r2SCAN+rVV10 run on NbWMo2Te8 (P-6m2), As substituting for Te (site 4 of 4), 1 in 32 finished: cell length a = 3.575 Å, lattice parameter c = 27.99 Å, ⟨d_NN⟩ (dopant site, 3-fold coordination) = 2.529 Å, relative variation of the volume per atom = -1.012 %
HSE run on Rb3KZn2Ge2 (Pm) finished: calculated max. energy gap near E_F = 0.790 eV, calculated ε(lowest unoccupied) − ε(highest occupied) = 0.790 eV
HSE run on CdIn2SnP4 (I-42m) finished: calculated electronic band gap = 1.28 eV
r²SCAN run on CoNi3Cu4 (P4mm), substitutional Cd on the Cu site (Cd_Cu) (site 2 of 3), 1/16 substitution finished: average DOS within approximately ±0.4 eV of the Fermi level = 0.639 states/eV per atom, spin polarization ratio near the Fermi energy = -52.23 %, total spin moment m_s of the cell = 14.43 μB, largest single-site spin moment (m_max) = 2.003 μB
rSCAN run on Cs2La2SnPbF12 (P3) (remark: doubtful: it includes the strain energy of another functional's geometry) finished: heat of formation = -3.51 eV atom⁻¹
GGA-PBEsol run on MgLaYAl (F-43m), substitutional Ce on the La site (Ce_La), 1/8 substitution finished: substitutional energy = 0.40 eV
GGA-PBEsol run on NiPd3Pt4Bi8 (P-3m1) finished: heat of formation = -0.26 eV atom⁻¹
GGA-PBEsol run on ZnTiNb2O8 (P2), neutral Ti-on-Nb antisite (Ti_Nb) (6-fold site), 24-atom supercell, elemental reference states finished: defect formation energy = 1.24 eV